Computed values

Crystal & Space group & System & experimental value & Theory & Remark & Result \\
\hline
tetragonal ZrNbN$_{2}$ & P4/nmm & cell parameters taken from HfZrN$_{2}$ & - & r²SCAN+rVV10 & - & density of states within about 0.2 eV of the Fermi level 0.370 states/eV per atom \\
tetragonal Au$_{2}$Lu & I4/mmm & cell parameters taken from ScAu$_{2}$ & - & PBEsol & - & mean distance to the nearest neighbour 2.870 Å; mean distance from the Lu site to its 10 nearest neighbours 2.877 Å \\
KO3Br & R3m & +3.6% biaxial strain in the (0001) plane & - & r2SCAN & - & electron effective mass 0.71 m_e \\
iron pyrite (FeS$_{2}$) & - & pressurized to 15 GPa & - & HSE06 & - & theoretical band gap 1.73 eV \\
PbTa2O6 & P-31m & - & - & PBEsol & - & elastic constant C33 98.37 GPa; elastic constant C44 38.56 GPa; Poisson's ratio (Hill average) 0.310; longitudinal speed of sound in a polycrystal 4.393 km/s; transverse speed of sound in a polycrystal 2.305 km/s; elastic Debye temperature 315.5 K \\
GaAs & - & - & band gap = 1.43 eV (zincblende) & GW (G0W0@PBE) & - & theoretical band gap 1.34 eV \\
Al & - & +1.5% (001) biaxial strain, out-of-plane dimension fixed & - & EAM (force field) & - & energy relative to the unstrained cell 4.018 meV/atom; mean in-plane stress, positive in tension 2.528 GPa \\
tetragonal ZrO$_{2}$ & P4$_{2}$/nmc & uniaxially strained by +3% along [110], zero transverse strain & - & mBJ & doubtful & hole mass (harmonic mean over directions) 1.545 m_e \\